First-principles data

Within HISS, the Cd_{Ga} defect (8-fold site) in SrLaGa₂ [P1̄] (1 in 16) is found to have a DOS within ~0.4 eV of E_F of 0.537 states/eV per atom. Within AM05, Ru₂Ni₅Ge₂Si₂ [P3m1] is found to have a DOS within ~0.4 eV of E_F of 0.597 states/eV per atom. Y₂N [I4₁/amd] was studied in DFT (PBEsol), where its DOS within ~0.4 eV of E_F equals 0.859 states/eV per atom. Within r²SCAN+SOC, the neutral Te_{Se} defect in Y₂TeSe [R3m] (28-atom cell) (remark: doubtful: the average over energy may be far from the value at the Fermi level itself, and can even change the other way) is found to have a DOS within ~0.4 eV of E_F of 0.341 states/eV per atom. A neutral Hf-on-Pd antisite (site 1 of 4) in HfPd9Sn2 [P4/mmm] (24-atom cell) was studied in r2SCAN meta-GGA, where its DOS within ~0.4 eV of E_F equals 0.422 states/eV per atom. PtAu [Pmmn] was studied in HSE06 hybrid DFT, where its DOS within ~0.4 eV of E_F equals 0.648 states/eV per atom, its G_H equals 39.98 GPa, its Hill-averaged Young's modulus equals 112.5 GPa, its Poisson's ratio (Hill) equals 0.407, its longitudinal acoustic velocity (polycrystalline average) equals 3.566 km s⁻¹ and its speed of sound (shear waves, polycrystal) equals 1.415 km s⁻¹. The neutral Cr_{Mg} defect (next to 1 Cr, 1 Ga and 10 Mg) in Mg₁₄CrGa [P6̄m2] (32-atom cell) was studied in r²SCAN+rVV10, where its DOS within ~0.4 eV of E_F equals 0.359 states/eV per atom, its spin polarization around the Fermi energy equals -6.24 %, its total magnetization of the cell equals 12.59 μB and its largest local spin magnetic moment μ_spin equals 4.217 μB. Zn substituting for Ga in Sc4Rh2PtGa [R-3m] (1 in 4) was studied in DFT (PBEsol), where its DOS within ~0.4 eV of E_F equals 0.561 states/eV per atom. Zr₃CuAl₃Si₂ [P31m] was studied in N12, where its DOS within ~0.4 eV of E_F equals 0.407 states/eV per atom. A neutral Pd-on-Mo antisite in Mg2MoPd9 [P4/mmm] (48-atom cell) was studied in HSE06 hybrid DFT, where its DOS within ~0.4 eV of E_F equals 0.579 states/eV per atom. Within HSE12, the neutral Hf_{Ti} defect (site 2 of 2) in HfTi₂N₃ [P1̄] (24-atom cell) is found to have a DOS within ~0.4 eV of E_F of 0.300 states/eV per atom. Within r2SCAN meta-GGA, the Ir_{Co} defect (site 2 of 4) in Co₃Pd₂ [P6̄m2] (16.7% Ir) is found to have a DOS within ~0.4 eV of E_F of 0.999 states/eV per atom, a spin polarization around the Fermi energy of -42.67 %, a total magnetization of the cell of 11.23 μB and a largest local spin magnetic moment μ_spin of 2.092 μB. The neutral Zn_{Ga} defect in Zn₂Ga [I4/mmm] (27-atom cell) was studied in HSEsol, where its DOS within ~0.4 eV of E_F equals 0.196 states/eV per atom. The Cu_{Fe} defect (next to 6 Fe, 5 Mn and 3 Ni) in Mn₃Fe₃Ni [R3m] (1 in 12) was studied in r2SCAN meta-GGA (remark: doubtful: the cells may be in different spin or electronic states, so their differences needn't come from the stated change), where its DOS within ~0.4 eV of E_F equals 0.780 states/eV per atom, its spin polarization around the Fermi energy equals -48.19 %, its total magnetization of the cell equals 76.53 μB and its largest local spin magnetic moment μ_spin equals 3.719 μB. A neutral C vacancy (next to 4 Ta and 2 Zr) in ZrTa3C4 [I4/mmm] (32-atom cell) was studied in HSE06 hybrid DFT, where its DOS within ~0.4 eV of E_F equals 0.257 states/eV per atom. La₅YAs₆ [C2/m] was studied in r²SCAN+SOC, where its DOS within ~0.4 eV of E_F equals 0.089 states/eV per atom. Within DFT (PBEsol), the Sn_{As} defect in In₅N₂PAs₂ [Cm] (1 in 6) is found to have a DOS within ~0.4 eV of E_F of 0.107 states/eV per atom. The neutral Biᵢ defect in Ba₄BiSe₂ [I4₁/amd] (28-atom cell) was studied in BEEF-vdW, where its DOS within ~0.4 eV of E_F equals 0.471 states/eV per atom. The Ag_{Cu} defect in Zr₃NiCu₂Al₃ [P31m] (1 in 6) was studied in r²SCAN+rVV10, where its DOS within ~0.4 eV of E_F equals 0.519 states/eV per atom. Within rSCAN, a neutral Si vacancy (next to 2 Mo, 6 Si, 2 Ta and 2 Ti) in TiMo2TaSi4 [Pmm2] (32-atom cell) is found to have a DOS within ~0.4 eV of E_F of 0.502 states/eV per atom. Bi substituting for Sn in UNi4Sn [F-43m] (1 in 4) was studied in OFR2, where its DOS within ~0.4 eV of E_F equals 1.231 states/eV per atom, its spin polarization around the Fermi energy equals 47.71 %, its total magnetization of the cell equals 3.58 μB and its largest local spin magnetic moment μ_spin equals 1.409 μB. Within DFT (PBEsol), Pb₆Se₅ [C2/m] is found to have a DOS within ~0.4 eV of E_F of 0.234 states/eV per atom, a G_H of 16.66 GPa, a Hill-averaged Young's modulus of 43.61 GPa, a Poisson's ratio (Hill) of 0.309, a longitudinal acoustic velocity (polycrystalline average) of 2.673 km s⁻¹ and a speed of sound (shear waves, polycrystal) of 1.406 km s⁻¹. Within HSE06 hybrid DFT, Ba₂InTe₄ [P2₁/m] is found to have a DOS within ~0.4 eV of E_F of 0.063 states/eV per atom. Within BEEF-vdW, Rh2Pt [Pnma] is found to have a DOS within ~0.4 eV of E_F of 1.610 states/eV per atom. The neutral Sc_{Sn} defect (site 1 of 2) in ScPt₁₂Sn₃ [P4/mmm] (32-atom cell) was studied in r²SCAN+D3(BJ)-ATM, where its DOS within ~0.4 eV of E_F equals 0.467 states/eV per atom. The neutral Bᵢ defect in Mo₂RhPt [P4/mmm] (32-atom cell) was studied in r2SCAN meta-GGA, where its DOS within ~0.4 eV of E_F equals 0.690 states/eV per atom. The neutral Nᵢ defect in Hf₂Te₃ [R3̄] (30-atom cell) was studied in HSE06 hybrid DFT, where its DOS within ~0.4 eV of E_F equals 0.320 states/eV per atom. Ba₂OsRhO₆ [R3̄] was studied in OFR2, where its DOS within ~0.4 eV of E_F equals 0.337 states/eV per atom, its spin polarization around the Fermi energy equals 36.78 % and its largest local spin magnetic moment μ_spin equals 1.645 μB. The Ag_{Pd} defect (13-fold site) in Pd₂Bi [P6̄2m] (1 in 18) was studied in r²SCAN+rVV10, where its DOS within ~0.4 eV of E_F equals 0.477 states/eV per atom. Zr8C3N4 [C2/m] was studied in DFT (PBEsol), where its DOS within ~0.4 eV of E_F equals 0.259 states/eV per atom. The neutral Rh_{Mg} defect (next to 8 Mg and 2 Rh) in Mg₉LaRh₃ [P1̄] (26-atom cell) was studied in HSE06 hybrid DFT, where its DOS within ~0.4 eV of E_F equals 0.476 states/eV per atom. Ta5B2P [Fmmm] was studied in r²SCAN+SOC, where its DOS within ~0.4 eV of E_F equals 0.188 states/eV per atom.